NaLa$_{5}$Te$_{8}$ (I-4), window: 120 400; GGA-PBEsol; frequency of the most intense Raman mode in the 120–400 cm⁻¹ range 121 cm^-1; Raman scattering efficiency of the strongest peak in the 120–400 cm⁻¹ range 1318.6 10⁻⁹ per cm and steradian; total Raman scattering efficiency in the 120–400 cm⁻¹ range (excluding LO modes) 3432.6 10⁻⁹ per cm and steradian; integrated intensity of the strongest Raman peak between 120 and 400 cm⁻¹ relative to the whole spectrum 10 %; maximum zone-center phonon frequency without the nonanalytic correction 140 cm^-1
Ti3SnO8 (P2); r2SCAN meta-GGA (remark: with a line 72% as strong at 329 cm⁻¹); frequency of the most intense Raman mode in the 120–400 cm⁻¹ range 317 cm^-1
Lu$_{2}$ZrO$_{5}$ (Cmcm); r2SCAN meta-GGA (remark: with a line 93% as strong at 190 cm⁻¹); frequency of the most intense Raman mode in the 120–400 cm⁻¹ range 134 cm^-1
Ti$_{3}$SiO$_{8}$ (I-42m); r2SCAN meta-GGA (remark: with a line 69% as strong at 363 cm⁻¹); frequency of the most intense Raman mode in the 120–400 cm⁻¹ range 383 cm^-1
Ca$_{2}$SnO$_{4}$ (Pbam); r2SCAN meta-GGA (remark: with a line 70% as strong at 212 cm⁻¹); frequency of the most intense Raman mode in the 120–400 cm⁻¹ range 374 cm^-1
Sm2O3 (C2/m); r2SCAN meta-GGA (remark: with a line 80% as strong at 378 cm⁻¹); frequency of the most intense Raman mode in the 120–400 cm⁻¹ range 261 cm^-1
baddeleyite-type HfO$_{2}$; r2SCAN meta-GGA (remark: with a line 99% as strong at 395 cm⁻¹); frequency of the most intense Raman mode in the 120–400 cm⁻¹ range 146 cm^-1
CaAgVO$_{4}$ (Pnma), window: 120 400; r2SCAN meta-GGA; frequency of the most intense Raman mode in the 120–400 cm⁻¹ range 388 cm^-1; Raman scattering efficiency of the strongest peak in the 120–400 cm⁻¹ range 256.4 10⁻⁹ per cm and steradian; total Raman scattering efficiency in the 120–400 cm⁻¹ range (excluding LO modes) 690.0 10⁻⁹ per cm and steradian; integrated intensity of the strongest Raman peak between 120 and 400 cm⁻¹ relative to the whole spectrum 14 %; maximum zone-center phonon frequency without the nonanalytic correction 896 cm^-1